Computed values

With PBEsol, we obtain for Ba2AuCuAs2 (P-6m2) (at 2 GPa) an average DOS within approximately ±0.2 eV of the Fermi level of 0.133 states/eV per atom.